Crystal  Space group  Case  Theory  Result
Ta3SiN2  P63/mmc  (10-11) surface  r²SCAN  E<sub>surf</sub> 1.46 J m⁻²
Ta<sub>2</sub>WRu  Fm-3m  -  anisotropic Eliashberg theory in PBEsol, with spin-orbit coupling  superconducting transition temperature from anisotropic Eliashberg theory including spin-orbit coupling 0.0 K
Sc<sub>2</sub>BiS  R-3m  -  r²SCAN  net spin moment 0.00 Bohr magnetons per atom
CaMgF<sub>4</sub>  C2/c  (110) slab  r²SCAN  E<sub>surf</sub> 0.72 J m⁻²